DFT results

We ran r2SCAN+rVV10 on rescaled r2SCAN geometries on interstitial H in Ta (P42/mnm) (under 1 bar of H2, if no compound forms) (remark: beyond the dilute limit, so only a formal value) and found that its log₁₀ solubility of H (H/host atomic ratio) at 100 °C is 4.6, its log₁₀ solubility of H (H/host atomic ratio) at 400 °C is 0.8 and its log₁₀ solubility of H (H/host atomic ratio) at 800 °C is -0.9.